{"compound": "NaLiY2S4", "space_group": "Cm", "method": "SevenNet-l3i5 (machine-learned potential)", "formation energy [eV/atom]": -1.83}
{"compound": "SrSnF₄", "space_group": "P2₁", "method": "PBE", "density [g/cm³]": 4.712, "lattice constant a [Å]": 4.013, "lattice constant b [Å]": 6.377, "lattice constant c [Å]": 7.777, "β of the conventional cell [°]": 91.17, "mean distance from the Sr site to its 6 nearest neighbours [Å]": 2.543}